With r²SCAN+rVV10, we obtain for an N atom (in C12H33N4Zr; bonded to H, 2 C and Zr; donating an H bond to O) of reacted Zr(NEtMe)4 (turned into C12H33N4Zr (with H from the slab, on O)) on α-quartz SiO2(0001) with a geminal silanol surface concentration of 9.7 × 10¹⁴ cm⁻² (adsorption density 0.70 nm⁻²) (remark: other products may be lower) a bond distance R(N–H) of 1.02 angstrom, a bond distance R(N–C) of 1.48 angstrom, a bond distance R(N–Zr) of 2.41 angstrom, a H···O distance of the donated hydrogen bond of 2.04 angstrom and a height h above the top non-H atom of the adsorbate-free slab of 2.3 angstrom.
Calculations on a surface N atom (bonded to H and Si, and to Hf of the adsorbate; accepting an H bond from N, donating an H bond to N; 0.1 Å above the adsorbate-free surface's top heavy atom) beside the adsorbed product of the step N-Hf(C5H5)(NMe2)2* + N2H4 → N-Hf(C5H5)(NMe2)(NHNH2)* + HNMe2 (earlier: HfCp(NMe2)3 binds at N-H and loses NMe2 as HNMe2) on β-Si3N4 (0001) with surface densities of 6.0 nm⁻² for NH2 and 6.0 nm⁻² for NH (adsorption density 0.67 nm⁻²) with r²SCAN+rVV10 (remark: the product may have lower forms) yield a bond distance R(N–H) of 1.02 angstrom, a bond distance R(N–Si) of 1.71 angstrom, a N–Hf bond length to the adsorbate of 2.08 angstrom, a hydrogen-bond distance to the H of the donor N–H group of 2.37 angstrom and a H···N distance of the donated hydrogen bond of 2.09 angstrom.
With r²SCAN+rVV10, we obtain for a surface N atom (bonded to H and 2 Si; 1.5 Å below the surface's top heavy atom) of amorphous Si2N2O with 1.7 NH2, 3.4 OH and 3.4 NH per nm² (remark: one small patch, and a learned potential made the glass; the surface is metastable, as it has a lower form) a bond distance R(N–H) of 1.01 angstrom, a length of the shortest nitrogen–silicon bond of 1.71 angstrom and a length of the longest nitrogen–silicon bond of 1.72 angstrom.
Calculations on a surface N atom (bonded to H and Si, and to Hf of the adsorbate; level with the adsorbate-free surface's top heavy atom) beside the adsorbed product of the step N-H* + Hf(NEtMe)4 → N-Hf(NEtMe)3* + HNEtMe on Si(100)-2×1 surface saturated with H–Si–Si–NH2 dimers, all oriented the same way within a row (adsorption density 0.85 nm⁻²) with r²SCAN+rVV10 (remark: the product may have lower forms) yield a bond distance R(N–H) of 1.02 angstrom, a bond distance R(N–Si) of 1.72 angstrom and a N–Hf bond length to the adsorbate of 2.12 angstrom.
With r²SCAN+rVV10, we obtain for a surface N atom (bonded to H and 3 Ga; level with the adsorbate-free surface's top heavy atom) beside reacted EtOH (split into C2H5O (on Ga) and H (on N)) on clean (10-10) surface of GaN (adsorption density 1.01 nm⁻²) (remark: other products may be lower) a bond distance R(N–H) of 1.02 angstrom, a length of the shortest nitrogen–gallium bond of 1.93 angstrom and a length of the longest nitrogen–gallium bond of 1.96 angstrom.
With r²SCAN+rVV10, we obtain for a surface N atom (bonded to 2 H and Al, and to Hf of the adsorbate; donating 2 H bonds to N; level with the adsorbate-free surface's top heavy atom) beside the adsorbed product of the step N-H* + N-Hf(NH2)3* → (N)2Hf(NH2)2* + NH3 (earlier: HfCl4 binds at N-H and loses Cl as HCl, then NH3 replaces the grafted group's Cl with NH2, releasing HCl (three times)) on AlN(10-10) slab with each top Al terminated by a single NH2 and each top N by a single H (adsorption density 1.08 nm⁻²) (remark: the product may have lower forms) a bond distance R(N–H) of 1.02 angstrom, a bond distance R(N–Al) of 1.88 angstrom, a N–Hf bond length to the adsorbate of 2.35 angstrom and a minimum d(H···A) for hydrogen bonds donated to N of 2.19 angstrom.
With r²SCAN+rVV10, we obtain for an N atom (bonded to 2 H and C, and to Ru of the surface; donating an H bond to O) of intact adsorbed aniline on (2×2)-O/Ru(0001) (0.25 ML, hcp hollow) (adsorption density 0.99 nm⁻²) a bond distance R(N–H) of 1.02 angstrom, a bond distance R(N–C) of 1.43 angstrom, an adsorbate–surface N–Ru bond length of 2.23 angstrom, a H···O distance of the donated hydrogen bond of 2.29 angstrom and a height h above the top non-H atom of the adsorbate-free slab of 1.0 angstrom.
With r²SCAN+rVV10, we obtain for an N atom (in C6H6N; bonded to H and C, and to 3 Mg of the surface; donating 2 H bonds to O) of the adsorbed product of the step OH* + aniline → NHPh* + H2O on hydroxylated MgO(111) surface with 13.1 bridging OH groups per nm² (adsorption density 1.09 nm⁻²) (remark: the product may have lower forms) a bond distance R(N–H) of 1.02 angstrom, a bond distance R(N–C) of 1.38 angstrom, a shortest adsorbate–surface N–Mg distance of 2.25 angstrom, a longest N–Mg(surf) bond length of 2.28 angstrom, a minimum d(H···A) for hydrogen bonds donated to O of 2.11 angstrom and a height h above the top non-H atom of the adsorbate-free slab of 0.4 angstrom.
With r²SCAN+rVV10, we obtain for an N atom (bonded to H and 2 C) of gaseous N,N'-di-tert-butylacetamidine (HtBu-amd) (molecule in isolation) a bond distance R(N–H) of 1.00 angstrom, a length of the shortest nitrogen–carbon bond of 1.37 angstrom and a length of the longest nitrogen–carbon bond of 1.47 angstrom.
With r²SCAN+rVV10, we obtain for an N atom (bonded to 2 H and C) of gaseous butylamine (BuNH2) (molecule in isolation) a bond distance R(N–H) of 1.01 angstrom and a bond distance R(N–C) of 1.46 angstrom.
Calculations on an N atom (bonded to H and 2 C, and to Al of the surface) of intact adsorbed pyrrole on clean (110) surface of RuAl (adsorption density 1.00 nm⁻²) with r²SCAN+rVV10 yield a bond distance R(N–H) of 1.02 angstrom, a bond distance R(N–C) of 1.48 angstrom, an adsorbate–surface N–Al bond length of 2.03 angstrom and a height h above the top non-H atom of the adsorbate-free slab of 2.0 angstrom.
Calculations on an N atom (bonded to H, C and N; donating an H bond to N) of intact adsorbed 1,2,4-triazole on clean (100) surface of TiN (adsorption density 0.86 nm⁻²) with r²SCAN+rVV10 yield a bond distance R(N–H) of 1.02 angstrom, a bond distance R(N–C) of 1.34 angstrom, a N-N bond distance of 1.35 angstrom, a H···N distance of the donated hydrogen bond of 2.13 angstrom and a height h above the top non-H atom of the adsorbate-free slab of 2.8 angstrom.
With r²SCAN+rVV10, we obtain for an N atom (bonded to H, C and N, and to Mo of the surface) of intact adsorbed benzotriazole on clean Mo(110) surface (adsorption density 0.89 nm⁻²) a bond distance R(N–H) of 1.02 angstrom, a bond distance R(N–C) of 1.43 angstrom, a N-N bond distance of 1.51 angstrom, an adsorbate–surface N–Mo bond length of 2.23 angstrom and a height h above the top non-H atom of the adsorbate-free slab of 2.1 angstrom.
Calculations on an N atom (in C3H10NSi; bonded to H and Si, and to Hf of the surface) of reacted SiMe3(NHSiMe3) (split into C3H9Si (on O) and C3H10NSi (on Hf)) on clean monoclinic HfO2(-111) slab (adsorption density 0.76 nm⁻²) with r²SCAN+rVV10 (remark: other products may be lower) yield a bond distance R(N–H) of 1.02 angstrom, a bond distance R(N–Si) of 1.73 angstrom, an adsorbate–surface N–Hf bond length of 2.10 angstrom and a height h above the top non-H atom of the adsorbate-free slab of 0.8 angstrom.
With r²SCAN+rVV10, we obtain for an N atom (bonded to 2 H and N; accepting an H bond from O) of intact adsorbed N2H4 on amorphous InGaZnO4 surface with OH at an areal density of 6.9 nm⁻² (adsorption density 0.86 nm⁻²) (remark: one small patch, and a learned potential made the glass; the surface is metastable, as it has a lower form) a bond distance R(N–H) of 1.02 angstrom, a N-N bond distance of 1.44 angstrom, a hydrogen-bond distance to the H of the donor O–H group of 2.19 angstrom and a height h above the top non-H atom of the adsorbate-free slab of -1.1 angstrom.
With r²SCAN+rVV10, we obtain for an N atom (bonded to H and 2 Si) of intact adsorbed SiMe3(NHSiMe3) on bare C54-TiSi2(001) (coverage 0.64 per nm²) (remark: the thin slab distorts; the surface is metastable, as it has a lower form; a bond of the surface opens) a bond distance R(N–H) of 1.02 angstrom, a bond distance R(N–Si) of 1.73 angstrom and a height h above the top non-H atom of the adsorbate-free slab of 4.2 angstrom.
Calculations on an N atom (bonded to H and 2 C, and to Ir of the surface) of intact adsorbed HNMe2 on Ir(111) slab with a p(2×2) array of O adatoms in threefold fcc positions (¼ monolayer) (adsorption density 0.98 nm⁻²) with r²SCAN+rVV10 yield a bond distance R(N–H) of 1.02 angstrom, a bond distance R(N–C) of 1.48 angstrom, an adsorbate–surface N–Ir bond length of 2.20 angstrom and a height h above the top non-H atom of the adsorbate-free slab of 1.1 angstrom.
Calculations on an N atom (bonded to 2 H and C, and to Cu of the surface) of intact adsorbed MeNH2 on clean Cu(111) surface (adsorption density 1.14 nm⁻²) with r²SCAN+rVV10 yield a bond distance R(N–H) of 1.02 angstrom, a bond distance R(N–C) of 1.48 angstrom, an adsorbate–surface N–Cu bond length of 2.08 angstrom and a height h above the top non-H atom of the adsorbate-free slab of 2.2 angstrom.
Calculations on an N atom (bonded to H, N and C, and to W of the surface) of intact adsorbed 1,2,4-triazole on clean W(110) surface (adsorption density 0.88 nm⁻²) with r²SCAN+rVV10 yield a bond distance R(N–H) of 1.02 angstrom, a N-N bond distance of 1.46 angstrom, a bond distance R(N–C) of 1.50 angstrom, an adsorbate–surface N–W bond length of 2.17 angstrom and a height h above the top non-H atom of the adsorbate-free slab of 2.1 angstrom.
With r²SCAN+rVV10, we obtain for an N atom (bonded to 3 H, and to Si of the surface) of intact adsorbed NH3 on clean CoSi2(111) surface with Si–Co–Si trilayer termination (adsorption density 0.91 nm⁻²) a bond distance R(N–H) of 1.02 angstrom, an adsorbate–surface N–Si bond length of 1.95 angstrom and a height h above the top non-H atom of the adsorbate-free slab of 1.8 angstrom.
With r²SCAN+rVV10, we obtain for an N atom (in C6H6N; bonded to H and C, and to Y of the surface) of the adsorbed product of the step OH* + aniline → NHPh* + H2O on hydroxylated bixbyite Y2O3(111) substrate with 3.1 × 10¹⁴ bridging OH groups/cm² (adsorption density 0.52 nm⁻²) (remark: the product may have lower forms) a bond distance R(N–H) of 1.02 angstrom, a bond distance R(N–C) of 1.35 angstrom, an adsorbate–surface N–Y bond length of 2.46 angstrom and a height h above the top non-H atom of the adsorbate-free slab of 0.7 angstrom.